Computed values

W5Ge3 in P6_3/mcm | PBEsol | atomic volume: 15.1 Å³ per atom